formula & symmetry & system & theory & result & experimental value \\
\hline
Ag2Se & Cmcm & no spin & DFT (r2SCAN) & D$_{calc}$ 7.13 g/cm^3 & Ag2Se (orthorhombic, P212121): density 8.2 g/cm³ \\
Li2Ti3Al5 & P4/mmm & - & DFT (r2SCAN) & D$_{calc}$ 3.13 g/cm^3; energy above the lowest-energy combination of other phases 46 meV/atom; atomization energy per atom 3.84 eV/atom; D(E$_F$) 0.46 per eV per atom & - \\
rubidium thallium bromide RbTl$_4$Br$_5$ & R$\bar{3}$m & - & r²SCAN+rVV10 & D$_{calc}$ 6.91 g/cm^3; energy above the lowest-energy combination of other phases 1 meV/atom; atomization energy per atom 2.92 eV/atom & - \\
zinc-blende MnO & - & - & r²SCAN+U & D$_{calc}$ 4.46 g/cm^3 & MnO (Fm-3m): density 5.43 g/cm³ (293 K) \\